DFT-r2SCAN predicts that Mg6AuZn2 in P-3m1 has an E_f of -0.15 eV atom⁻¹. r2SCAN+U predicts that MnSeO3 in P21/c has an energy above the convex hull of 0.0 meV atom⁻¹ and a ρ_calc of 4.17 g cm⁻³. DFT-r2SCAN gives La₂CuGa₁₀ in #139 a second-order elastic constant C11 of 110 GPa, a second-order elastic constant C12 of 72.5 GPa, a second-order elastic constant C13 of 45.6 GPa, a second-order elastic constant C33 of 158 GPa, a second-order elastic constant C44 of 56.9 GPa and a second-order elastic constant C66 of 42.7 GPa. DFT-r2SCAN predicts that lithium gadolinium double tungstate in #2 has a Gd NQCC (absolute value) of 203 MHz and a highest-frequency Gd NQR line of 110 MHz.